DFT results

r²SCAN + SOC run on NaMgCoH6 (space group F-43m, #216) finished: VB spin splitting = 0.00 meV, CB spin splitting = 0.00 meV
r²SCAN + SOC run on ZnTaO3F (space group P-1, #2) finished: VB spin splitting = 0.00 meV, valence-band linear Rashba/Dresselhaus spin-splitting coefficient = 0.00 eV Å, CB spin splitting = 0.00 meV, conduction-band spin-splitting coefficient α = 0.00 eV Å
r²SCAN + SOC run on AlSiP (space group R3m, #160) finished: VB spin splitting = 0.00 meV, CB spin splitting = 0.00 meV
r²SCAN + SOC run on Cs2Ca(CO3)2 (space group R-3m) finished: VB spin splitting = 0.00 meV, valence-band linear Rashba/Dresselhaus spin-splitting coefficient = 0.00 eV Å, CB spin splitting = 0.00 meV, conduction-band spin-splitting coefficient α = 0.00 eV Å
r²SCAN + SOC run on K3LaO3 (space group Imma, #74) finished: VB spin splitting = 0.00 meV, valence-band linear Rashba/Dresselhaus spin-splitting coefficient = 0.00 eV Å, CB spin splitting = 0.00 meV, conduction-band spin-splitting coefficient α = 0.00 eV Å
r²SCAN + SOC run on AcSeCl (space group Pnma, #62) finished: VB spin splitting = 0.00 meV, valence-band linear Rashba/Dresselhaus spin-splitting coefficient = 0.00 eV Å, CB spin splitting = 0.00 meV, conduction-band spin-splitting coefficient α = 0.00 eV Å
r²SCAN + SOC run on C22H27Cl2NPb (space group C2, #5) finished: VB spin splitting = 46 meV, valence-band linear Rashba/Dresselhaus spin-splitting coefficient = 0.18 eV Å, CB spin splitting = 11 meV, conduction-band spin-splitting coefficient α = 0.13 eV Å
r²SCAN + SOC run on Cs3LiMg2Br8 (space group P-3m1, #164) finished: VB spin splitting = 0.00 meV, valence-band linear Rashba/Dresselhaus spin-splitting coefficient = 0.00 eV Å, CB spin splitting = 0.00 meV, conduction-band spin-splitting coefficient α = 0.00 eV Å
r²SCAN + SOC run on TlHgPS4 (space group P21/m, #11) finished: VB spin splitting = 0.00 meV, valence-band linear Rashba/Dresselhaus spin-splitting coefficient = 0.00 eV Å, CB spin splitting = 0.00 meV, conduction-band spin-splitting coefficient α = 0.00 eV Å
r²SCAN + SOC run on K3Bi2(AsO4)3 (space group C2/c, #15) finished: VB spin splitting = 0.00 meV, valence-band linear Rashba/Dresselhaus spin-splitting coefficient = 0.00 eV Å, CB spin splitting = 0.00 meV, conduction-band spin-splitting coefficient α = 0.00 eV Å
r²SCAN + SOC run on cobalt sesquioxide (space group Pbcn, #60) finished: VB spin splitting = 0.00 meV, valence-band linear Rashba/Dresselhaus spin-splitting coefficient = 0.00 eV Å, CB spin splitting = 0.00 meV, conduction-band spin-splitting coefficient α = 0.00 eV Å
r²SCAN + SOC run on C15H18ClNO2 (space group P-1, #2) finished: VB spin splitting = 0.00 meV, valence-band linear Rashba/Dresselhaus spin-splitting coefficient = 0.00 eV Å, CB spin splitting = 0.00 meV, conduction-band spin-splitting coefficient α = 0.00 eV Å